When a Zn atom (bonded to 4 O at 1.84 to 2.06 Å) in amorphous InGaZnO4 (defect-free, quenched sample 1) is calculated with r²SCAN with semicore states (remark: such values missed their lab check; a learned potential made the glass), the quadrupole coupling C_Q of ⁶⁷Zn is -28.4 MHz.
When a Zn atom (bonded to 3 O; 3.77 Å from the defect) at interstitial H (charge -1; as H on metal; nearest metals Zn at 1.6 Å, Zn at 2.0 Å, Ga at 2.5 Å, In at 3.2 Å and In at 3.2 Å) in a-InGaZnO (In:Ga:Zn = 4:2:3) is calculated with LAK on r²SCAN geometries (remark: such values missed their lab check; a learned potential made the glass; usually not the lowest form at this charge), the quadrupole coupling C_Q of ⁶⁷Zn is 51.6 MHz.
We ran HSE06 on r²SCAN geometries on a Zn atom (bonded to 4 O; 3.71 Å from the defect) at an O vacancy (charge 0; the missing O was bonded to 4 Zn; nearest metals Zn at 1.4 Å, Zn at 1.7 Å, Zn at 2.1 Å, Zn at 2.5 Å and Zn at 3.6 Å) in amorphous In-Zn oxide (In:Zn = 1:5) (remark: such values missed their lab check; a learned potential made the glass) and found that its quadrupole coupling C_Q of ⁶⁷Zn is 18.3 MHz.
We ran DFT-r2SCAN on a Zn atom (bonded to 4 O; 3.70 Å from the defect) at an O vacancy holding one H (charge +1; as H on metal; the missing O was bonded to 3 In and 1 Ga; nearest metals Ga at 1.8 Å, In at 2.4 Å, In at 2.5 Å, In at 2.5 Å and Ga at 3.6 Å) in amorphous In-Ga-Zn oxide (In:Ga:Zn = 2:1:2) (remark: such values missed their lab check; a learned potential made the glass) and found that its quadrupole coupling C_Q of ⁶⁷Zn is -25.3 MHz and its field-gradient asymmetry η is 0.85.